{"formula": "Ca3Pd2Au7", "sg": "R-3m", "xc": "DFT (r2SCAN)", "unscreened plasma energy of free electrons [eV]": 4.59, "least unscreened plasma energy over polarisations [eV]": 4.15, "plasmonic quality −ε1/ε2 at 633 nm": 0.52, "sunlight absorbed by an opaque piece [%]": 33, "daylight through a 10 nm film [%]": 34, "width of hyperbolic range [eV]": 0.00}
{"formula": "SmCu4Al8", "sg": "I4/mmm", "xc": "DFT (r2SCAN)", "mean Bader charge (Sm) [e]": 1.26, "mean Bader charge (Cu) [e]": -1.43, "mean Bader charge (Al) [e]": 0.56}
{"formula": "Zr3GaC", "sg": "Cmcm", "xc": "DFT (r2SCAN)", "volume [Å³/atom]": 17.8}
{"formula": "La2NiRhO6", "sg": "P21/c", "xc": "r²SCAN+U", "volume [Å³/atom]": 12.3}
{"formula": "LiTl2V3F12", "sg": "R-3m", "xc": "r²SCAN+U shifted to the HSE06 gap", "onset of direct absorption at 1 per μm [eV]": 3.48, "computed onset above band gap [eV]": 0.38, "onset of direct absorption at 10 per μm [eV]": 6.79, "direct absorption at 589 nm [per μm]": 0.00, "efficiency of an ideal solar cell 0.5 μm thick by direct absorption [%]": 1.0}
{"formula": "V12Au3Al", "sg": "Pmmm", "xc": "DFT (r2SCAN)", "mean Bader basin volume (V) [Å³]": 12.2, "mean Bader basin volume (Au) [Å³]": 22.8, "mean Bader basin volume (Al) [Å³]": 15.1}
{"formula": "MnNiRhPt", "sg": "Pmmm", "xc": "DFT (r2SCAN)", "electrons per atom (filled shells, Pt 5d)": 9.0, "band centre from the Fermi level (filled shells, Pt 5d) [eV]": -3.69}
{"formula": "C5H4ClGeNOS", "sg": "P2_1/c", "xc": "r²SCAN+rVV10 shifted to the HSE06 gap", "onset of direct absorption at 1 per μm [eV]": 3.78, "computed onset above band gap [eV]": 0.11, "onset of direct absorption at 10 per μm [eV]": 3.87, "direct absorption at 589 nm [per μm]": 0.00, "efficiency of an ideal solar cell 0.5 μm thick by direct absorption [%]": 0.3}
{"formula": "Sc3Ni4Al2", "sg": "C2/m", "xc": "DFT (r2SCAN)", "remark": "metallic, and in good metals electrons carry most of the heat", "bulk over shear modulus": 2.54, "longitudinal sound speed [km/s]": 5.72, "transverse sound speed [km/s]": 2.91, "mean sound speed [km/s]": 3.26, "Debye temperature [K]": 389, "minimum lattice thermal conductivity [W/(m K)]": 1.0}
{"formula": "ZrHSeI", "sg": "R3m", "xc": "r²SCAN+rVV10", "field gradient Vzz (Zr) [×10²¹ V/m²]": 1.51, "field gradient's asymmetry (Zr)": 0.00, "quadrupole coupling size (Zr) [MHz]": 6.43, "highest NQR line (Zr) [MHz]": 1.93, "field gradient Vzz (H) [×10²¹ V/m²]": -0.52, "field gradient's asymmetry (H)": 0.00}
{"formula": "LiAuSn", "sg": "P6_3/mmc", "xc": "DFT (r2SCAN)", "electrons per atom (filled shells, Au 5d)": 9.6, "band centre from the Fermi level (filled shells, Au 5d) [eV]": -5.22, "electrons per atom (filled shells, Sn 5s)": 1.6, "band centre from the Fermi level (filled shells, Sn 5s) [eV]": -7.60, "electrons per atom (filled shells, Sn 5p)": 3.1, "band centre from the Fermi level (filled shells, Sn 5p) [eV]": -3.31}
{"formula": "Na2LiInSb2", "sg": "Ibam", "xc": "hybrid DFT (HSE06)", "computed band gap [eV]": 0.45}